Calculated properties

Formula, Functional, Remark, Result
amorphous GaGeSe (atomic ratio Ga:Ge:Se = 26:40:34), r2SCAN+rVV10, a learned potential made the glass, harmonic c_V at 100 K 0.221 kJ/(kg K); harmonic c_V at 150 K 0.272 kJ/(kg K); harmonic c_V at 200 K 0.297 kJ/(kg K); harmonic c_V at 250 K 0.310 kJ/(kg K); harmonic c_V at 300 K 0.318 kJ/(kg K); harmonic c_V at 400 K 0.326 kJ/(kg K)
amorphous Zr26.4La8.3O65.3, r2SCAN+rVV10, a learned potential made the glass, harmonic c_V at 100 K 0.173 kJ/(kg K); harmonic c_V at 150 K 0.266 kJ/(kg K); harmonic c_V at 200 K 0.336 kJ/(kg K); harmonic c_V at 250 K 0.387 kJ/(kg K); harmonic c_V at 300 K 0.422 kJ/(kg K); harmonic c_V at 400 K 0.467 kJ/(kg K)
amorphous GeTeS (atomic ratio Ge:Te:S = 20:45:35), r2SCAN+rVV10, a learned potential made the glass; the alloy has partly unmixed, harmonic c_V at 500 K 0.292 kJ/(kg K); harmonic c_V at 600 K 0.294 kJ/(kg K)
amorphous Si23.7K12.9Na6.5O57, r2SCAN+rVV10, a learned potential made the glass, harmonic c_V at 100 K 0.355 kJ/(kg K); harmonic c_V at 150 K 0.497 kJ/(kg K); harmonic c_V at 200 K 0.605 kJ/(kg K); harmonic c_V at 250 K 0.691 kJ/(kg K); harmonic c_V at 300 K 0.760 kJ/(kg K); harmonic c_V at 400 K 0.864 kJ/(kg K)
amorphous Ge40As22Se38, r2SCAN+rVV10, a learned potential made the glass, harmonic c_V at 500 K 0.324 kJ/(kg K); harmonic c_V at 600 K 0.326 kJ/(kg K)
amorphous Zr70La30 oxide, r2SCAN+rVV10, a learned potential made the glass, harmonic c_V at 100 K 0.175 kJ/(kg K); harmonic c_V at 150 K 0.265 kJ/(kg K); harmonic c_V at 200 K 0.332 kJ/(kg K); harmonic c_V at 250 K 0.380 kJ/(kg K); harmonic c_V at 300 K 0.414 kJ/(kg K); harmonic c_V at 400 K 0.455 kJ/(kg K)
"amorphous Si–Sr–O–N (37.4 at.% Si, 3.7 at.% Sr, 19.4 at.% O and 39.4 at.% N)", r2SCAN+rVV10, a learned potential made the glass, harmonic c_V at 100 K 0.190 kJ/(kg K); harmonic c_V at 150 K 0.326 kJ/(kg K); harmonic c_V at 200 K 0.450 kJ/(kg K); harmonic c_V at 250 K 0.557 kJ/(kg K); harmonic c_V at 300 K 0.647 kJ/(kg K); harmonic c_V at 400 K 0.783 kJ/(kg K)
amorphous Hf18.2Ta11.1Ba3.3O67.4, r2SCAN+rVV10, a learned potential made the glass, harmonic c_V at 500 K 0.327 kJ/(kg K); harmonic c_V at 600 K 0.338 kJ/(kg K)
amorphous MoTiSi (atomic ratio Mo:Ti:Si = 72:16:12), DFT (r2SCAN), a learned potential made the glass, harmonic c_V at 100 K 0.178 kJ/(kg K); harmonic c_V at 150 K 0.234 kJ/(kg K); harmonic c_V at 200 K 0.262 kJ/(kg K); harmonic c_V at 250 K 0.278 kJ/(kg K); harmonic c_V at 300 K 0.287 kJ/(kg K); harmonic c_V at 400 K 0.297 kJ/(kg K)
amorphous WIrAu (atomic ratio W:Ir:Au = 55:40:5), DFT (r2SCAN), a learned potential made the glass, harmonic c_V at 500 K 0.131 kJ/(kg K); harmonic c_V at 600 K 0.132 kJ/(kg K)
amorphous Hf21.3Si10Ti2O66.7, r2SCAN+rVV10, a learned potential made the glass, harmonic c_V at 100 K 0.135 kJ/(kg K); harmonic c_V at 150 K 0.204 kJ/(kg K); harmonic c_V at 200 K 0.259 kJ/(kg K); harmonic c_V at 250 K 0.301 kJ/(kg K); harmonic c_V at 300 K 0.334 kJ/(kg K); harmonic c_V at 400 K 0.380 kJ/(kg K)
amorphous Zr22.1La13.5O64.4, r2SCAN+rVV10, a learned potential made the glass, harmonic c_V at 500 K 0.462 kJ/(kg K); harmonic c_V at 600 K 0.474 kJ/(kg K)
amorphous In31Zn5.2Ge4O59.8, r2SCAN+rVV10, a learned potential made the glass, harmonic c_V at 100 K 0.176 kJ/(kg K); harmonic c_V at 150 K 0.252 kJ/(kg K); harmonic c_V at 200 K 0.310 kJ/(kg K); harmonic c_V at 250 K 0.352 kJ/(kg K); harmonic c_V at 300 K 0.382 kJ/(kg K); harmonic c_V at 400 K 0.419 kJ/(kg K)
"amorphous B–O–Ba–Al (26.8 at.% B, 57.9 at.% O, 10.5 at.% Ba and 4.7 at.% Al)", r2SCAN+rVV10, a learned potential made the glass, harmonic c_V at 100 K 0.244 kJ/(kg K); harmonic c_V at 150 K 0.335 kJ/(kg K); harmonic c_V at 200 K 0.411 kJ/(kg K); harmonic c_V at 250 K 0.477 kJ/(kg K); harmonic c_V at 300 K 0.533 kJ/(kg K); harmonic c_V at 400 K 0.623 kJ/(kg K)
"amorphous SiC:H (19 at.% Si, 42 at.% C and 39 at.% H, density 1.984 g/cm³)", r2SCAN+rVV10, a learned potential made the glass, harmonic c_V at 100 K 0.214 kJ/(kg K); harmonic c_V at 150 K 0.395 kJ/(kg K); harmonic c_V at 200 K 0.578 kJ/(kg K); harmonic c_V at 250 K 0.755 kJ/(kg K); harmonic c_V at 300 K 0.919 kJ/(kg K); harmonic c_V at 400 K 1.19 kJ/(kg K)
amorphous GeS (atomic ratio Ge:S = 49:51), r2SCAN+rVV10, a learned potential made the glass, harmonic c_V at 500 K 0.464 kJ/(kg K); harmonic c_V at 600 K 0.469 kJ/(kg K)
a-Ti0.64Y0.36O1.82, r2SCAN+rVV10, a learned potential made the glass, harmonic c_V at 100 K 0.215 kJ/(kg K); harmonic c_V at 150 K 0.343 kJ/(kg K); harmonic c_V at 200 K 0.444 kJ/(kg K); harmonic c_V at 250 K 0.518 kJ/(kg K); harmonic c_V at 300 K 0.573 kJ/(kg K); harmonic c_V at 400 K 0.642 kJ/(kg K)
amorphous Pb14La5.4Te19.5O61.1, r2SCAN+rVV10, a learned potential made the glass, harmonic c_V at 100 K 0.166 kJ/(kg K); harmonic c_V at 150 K 0.213 kJ/(kg K); harmonic c_V at 200 K 0.246 kJ/(kg K); harmonic c_V at 250 K 0.270 kJ/(kg K); harmonic c_V at 300 K 0.288 kJ/(kg K); harmonic c_V at 400 K 0.310 kJ/(kg K)
amorphous Ta19Zr8.3Si1.8Ba1.5O69.3, r2SCAN+rVV10, a learned potential made the glass, harmonic c_V at 100 K 0.143 kJ/(kg K); harmonic c_V at 150 K 0.210 kJ/(kg K); harmonic c_V at 200 K 0.262 kJ/(kg K); harmonic c_V at 250 K 0.301 kJ/(kg K); harmonic c_V at 300 K 0.330 kJ/(kg K); harmonic c_V at 400 K 0.370 kJ/(kg K)
amorphous In2Ga2ZnO7, r2SCAN+rVV10, a learned potential made the glass, harmonic c_V at 100 K 0.191 kJ/(kg K); harmonic c_V at 150 K 0.276 kJ/(kg K); harmonic c_V at 200 K 0.342 kJ/(kg K); harmonic c_V at 250 K 0.390 kJ/(kg K); harmonic c_V at 300 K 0.425 kJ/(kg K); harmonic c_V at 400 K 0.469 kJ/(kg K)
amorphous Si95Al5 oxynitride with 33% N, r2SCAN+rVV10, a learned potential made the glass, harmonic c_V at 500 K 0.967 kJ/(kg K); harmonic c_V at 600 K 1.03 kJ/(kg K)
amorphous Al22.4Na10.4P4.6Si4.1O58.5, r2SCAN+rVV10, a learned potential made the glass, harmonic c_V at 100 K 0.307 kJ/(kg K); harmonic c_V at 150 K 0.473 kJ/(kg K); harmonic c_V at 200 K 0.608 kJ/(kg K); harmonic c_V at 250 K 0.719 kJ/(kg K); harmonic c_V at 300 K 0.807 kJ/(kg K); harmonic c_V at 400 K 0.934 kJ/(kg K)
amorphous Zn21.7Ge11.6W5.4O61.2, r2SCAN+rVV10, a learned potential made the glass, harmonic c_V at 500 K 0.520 kJ/(kg K); harmonic c_V at 600 K 0.539 kJ/(kg K)
amorphous GeSbSe (atomic ratio Ge:Sb:Se = 11:25:64), r2SCAN+rVV10, a learned potential made the glass, harmonic c_V at 500 K 0.276 kJ/(kg K); harmonic c_V at 600 K 0.277 kJ/(kg K)